Calculations on the OC(O)CFO* fragmentation step giving CFO* + CO2* on an Ir(100) slab with RPBE//rev-vdW-DF2 yield a reaction barrier measured from the adsorbed reactant of 1.25 eV. With r2SCAN+rVV10//rev-vdW-DF2, we obtain for the reaction SiH3CH3* → CH3* + SiH3* on Ni-terminated δ-Ni2Si(100) (axes b < a < c) precovered with 7.6 CH3 per nm² (A = 1.05 nm²) (remark: the same calculation in rev-vdW-DF2 missed its lab check on clean surfaces' barriers; the layer rearranges into a higher form than its reference, and a lower one may exist; the search may have missed a lower arrangement of the layer; only an estimate, as no saddle converged) a reaction barrier measured from the adsorbed reactant of 2.26 eV, a transition-state energy relative to the separately adsorbed products of 1.19 eV and an ETS relative to the gas-phase reactant of 2.01 eV. Calculations on the reaction Al(hfac)* → Al* + hfac* on Cu(111) (hfac: hexafluoroacetylacetonate) with r2SCAN+rVV10//rev-vdW-DF2 (remark: the same calculation in rev-vdW-DF2 missed its lab check) yield a reaction barrier measured from the adsorbed reactant of 2.08 eV. With rev-vdW-DF2, we obtain for the reaction SiBr2Cl* → SiBr2* + Cl* on Sc/Si-terminated ScSi(010) (axes c < a < b) (remark: this method missed its lab check; the barrier may be too low, as DFT didn't follow the whole path) a reaction barrier measured from the adsorbed reactant of 0.10 eV. With RPBE//rev-vdW-DF2, we obtain for the reaction NiCp(NO)* → Ni(cyclo[CCHCHCHCH])(NO)* + H* on Ni/Si-terminated NiSi(111) precovered with 1.9 (Cp) per nm² (A = 1.54 nm²) a reaction barrier measured from the adsorbed reactant of 1.66 eV and an ETS relative to the gas-phase reactant of 0.64 eV. Calculations on CH3OH* dissociating to CH3* + OH* on Rh(111) carrying 1.9 preadsorbed (Cp) per square nanometre (A = 1.57 nm²) with r2SCAN+rVV10//rev-vdW-DF2 (remark: the same calculation in rev-vdW-DF2 missed its lab check on clean surfaces' barriers; a lower path, on which other bonds change too, may exist; the slab's lower magnetic state isn't used) yield a reaction barrier measured from the adsorbed reactant of 2.01 eV, a transition-state energy relative to the separately adsorbed products of 2.39 eV and an ETS relative to the gas-phase reactant of 1.39 eV. Calculations on CH3CH2I* → CH3CHI* + H* on Mo(110) already carrying 10.7 × 10¹⁴ O adatoms/cm² (A = 1.12 nm²) with RPBE//rev-vdW-DF2 (remark: the layer has a lower arrangement that the search missed; the layer rearranges into a higher form than its reference, and a lower one may exist; further bonds break past the saddle) yield a reaction barrier measured from the adsorbed reactant of 1.57 eV. With optB88-vdW//rev-vdW-DF2, we obtain for the reaction Ru(cymene)(tmm)* → Ru(cyclo[C(C(CH3)2)CHCHC(CH3)CHCH])(tmm)* + H* on Ru(0001) precovered with 1.9 tmm per nm² (1.59 nm² cell, cymene: p-cymene, tmm: trimethylenemethane) (remark: the same calculation in rev-vdW-DF2 missed its lab check on clean surfaces' barriers; the barrier may be too high, as the path starts above the reactants' lowest state) a reaction barrier measured from the adsorbed reactant of 1.42 eV. With optB88-vdW//rev-vdW-DF2, we obtain for the surface reaction Al(Me-amd)I2* ⟶ AlI2* + Me-amd* on an Al-terminated NiAl(100) slab (Me-amd: N,N'-dimethylacetamidinate) (remark: the same calculation in rev-vdW-DF2 missed its lab check; a bond is so stretched that an adsorbate may be little more than its pieces; the surface itself rearranges; only an estimate, as no saddle converged; further bonds break past the saddle) a reaction barrier measured from the adsorbed reactant of 1.02 eV. Calculations on the reaction CHNH2* → CNH2* + H* on Al-terminated D023-ZrAl3(110) with optB88-vdW//rev-vdW-DF2 (remark: the same calculation in rev-vdW-DF2 missed its lab check) yield a reaction barrier measured from the adsorbed reactant of 0.92 eV. With optB88-vdW//rev-vdW-DF2, we obtain for the ligand-loss step Al(N(CH3)2)3Cl(ad) → Al(N(CH3)2)2Cl(ad) + N(CH3)2(ad) on the Al-terminated Ni2Al3(10-11) slab (remark: the same calculation in rev-vdW-DF2 missed its lab check) a reaction barrier measured from the adsorbed reactant of 0.61 eV. With r2SCAN+rVV10//rev-vdW-DF2, we obtain for the TiSi2(111) surface reaction SiH2Cl2* → SiH2Cl* + Cl* (C54 structure, Si-terminated slab, 15.4 at./nm² of preadsorbed F) (A = 1.36 nm²) (remark: the same calculation in rev-vdW-DF2 missed its lab check on clean surfaces' barriers; the surface itself rearranges; the layer rearranges into a lower form than its reference; the layer has a lower arrangement that the search missed; counts from the reactant's rearranged layer; may include a further rebuilding of the surface) a reaction barrier measured from the adsorbed reactant of 1.61 eV. With optB88-vdW//rev-vdW-DF2, we obtain for the reaction TaF5* → TaF4* + F* on Si-terminated TaSi2(10-12) precovered with 15.7 F per nm² (1.53 nm² cell) (remark: the same calculation in rev-vdW-DF2 missed its lab check on clean surfaces' barriers; the surface itself rearranges; the layer rearranges into a lower form than its reference; an adsorbed state may be short-lived; it may split as it lands; the layer has a lower arrangement that the search missed; counts from the reactant's rearranged layer; the search may have missed a lower arrangement of the layer; may include a further rebuilding of the surface) a reaction barrier measured from the adsorbed reactant of 0.56 eV. Calculations on adsorbed CH3CH2CH2CH → adsorbed CH3CH2CH2C + adsorbed H on θ-CuAl2(101) with Al/Cu termination with rev-vdW-DF2 (remark: this method missed its lab check) yield a reaction barrier measured from the adsorbed reactant of 1.14 eV. Calculations on the elementary step Ru(CH3C(O)CHC(CH2)O)* ⟶ Ru* + CH3C(O)CHC(CH2)O* on Al/Ru-terminated RuAl(110) with RPBE//rev-vdW-DF2 (remark: the saddle has no imaginary mode on a rigid slab) yield a reaction barrier measured from the adsorbed reactant of 0.79 eV. Calculations on the dissociation of H2O* into OH* and H* on the Si-terminated HfSi(210) surface (lattice parameters b < c < a) with rev-vdW-DF2 (remark: this method missed its lab check) yield a reaction barrier measured from the adsorbed reactant of 0.57 eV and an ETS relative to the gas-phase reactant of -0.40 eV. With optB88-vdW//rev-vdW-DF2, we obtain for the reaction cyclo[CH2CH2CH2CH2CH2]* → cyclo[CH2CH2CH2CH2CH]* + H* on Mo/Si-terminated tetragonal MoSi2(110) (remark: the same calculation in rev-vdW-DF2 missed its lab check) a reaction barrier measured from the adsorbed reactant of 1.05 eV and an ETS relative to the gas-phase reactant of 0.35 eV. With r2SCAN+rVV10//rev-vdW-DF2, we obtain for the reaction SiCH3* → CH3* + Si* on Si-terminated NbSi2(10-12) precovered with 9.8 C per nm² (1.53 nm² cell) (remark: the same calculation in rev-vdW-DF2 missed its lab check on clean surfaces' barriers; the surface itself rearranges; the layer rearranges into a lower form than its reference; the layer has a lower arrangement that the search missed; counts from the reactant's rearranged layer; the top may be too high, as its layer is in a higher form than the reactant's; the search may have missed a lower arrangement of the layer; may include a further rebuilding of the surface; the layer is metastable) a reaction barrier measured from the adsorbed reactant of 1.83 eV. Calculations on the surface reaction Ta(CH3)3Cl2_ad → Ta(CH2)(CH3)2Cl2_ad + H_ad on Al-terminated Al3Ta(110) in the presence of 7.2 coadsorbed Cl per nm² (A = 1.4 nm²) with r2SCAN+rVV10//rev-vdW-DF2 (remark: the same calculation in rev-vdW-DF2 missed its lab check on clean surfaces' barriers; the surface itself rearranges; the layer rearranges into a lower form than its reference; the layer has a lower arrangement that the search missed; counts from the reactant's rearranged layer; may include a further rebuilding of the surface; a lower path may have been missed) yield a reaction barrier measured from the adsorbed reactant of 1.78 eV. With rev-vdW-DF2, we obtain for Ru(PF3)2* → Ru(PF3)* + PF3* on the (110) face of CsCl-type RuSi, Ru/Si-terminated, with an Si precoverage of 14.4 per nm² (A = 0.97 nm²) (remark: this method missed its lab check on clean surfaces' barriers; the surface itself rearranges; the layer rearranges into a higher form than its reference, and a lower one may exist; the barrier may be too high, as the path starts above the reactants' lowest state) a reaction barrier measured from the adsorbed reactant of 1.64 eV. With RPBE//rev-vdW-DF2, we obtain for the reaction SiO* → O* + Si* on Si-terminated Mo3Si(110) precovered with 17.7 Si per nm² (A = 1.35 nm²) (remark: the surface itself rearranges; the barrier may be too high, as the path starts above the reactants' lowest state; the search may have missed a lower arrangement of the layer) a reaction barrier measured from the adsorbed reactant of 1.06 eV and a transition-state energy relative to the separately adsorbed products of 1.29 eV. With RPBE//rev-vdW-DF2, we obtain for the surface reaction CH2_ads → CH_ads + H_ads on Ti5Si3(0001), Si/Ti termination (remark: the program warned about an electronic state) a reaction barrier measured from the adsorbed reactant of 0.49 eV. Calculations on the elementary step SiH2Cl2* → SiHCl2* + H* on CoSi2(111) (Si termination) with PF3 pre-adsorbed at 1.8 per nm² (A = 1.12 nm²) with r2SCAN+rVV10//rev-vdW-DF2 (remark: the same calculation in rev-vdW-DF2 missed its lab check on clean surfaces' barriers) yield a reaction barrier measured from the adsorbed reactant of 0.50 eV, a transition-state energy relative to the separately adsorbed products of 1.69 eV and an ETS relative to the gas-phase reactant of 0.07 eV. Calculations on SiH2I2(ads) → SiHI2(ads) + H(ads) on iPr-amd-precovered (1.3 nm⁻²) Co/Si-terminated CoSi(100) (1.56 nm² cell, iPr-amd: N,N'-diisopropylacetamidinate) with optB88-vdW//rev-vdW-DF2 (remark: the same calculation in rev-vdW-DF2 missed its lab check on clean surfaces' barriers) yield a reaction barrier measured from the adsorbed reactant of 0.22 eV and an ETS relative to the gas-phase reactant of -1.87 eV.